Computed values

r2SCAN on HSE06 geometries predicts that an interstitial Pt atom in quartz (silica) [P3$_2$21, #154] (charge -1, spin 1/2, about C1 symmetry, nucleus: O with 2 Si at 1.61 to 1.72 Å, 2.84 Å from the atom with the most spin) (remark: this charge is never the stable one) has a quadrupolar coupling constant χ of oxygen-17 of -4.02 MHz and a Voronoi atomic spin population ρ of 0.044 electrons.